ordered SrHf₀.₅Ti₀.₅O₃ (Fm3̄m, #225)
functional: PBE+U
remark: doubtful: the cell and its end members may not have kept one structure
energy of mixing ΔE_mix (reference states: SrTiO₃ and SrHfO₃, both in space group Pm3̄m): 1.524 meV atom⁻¹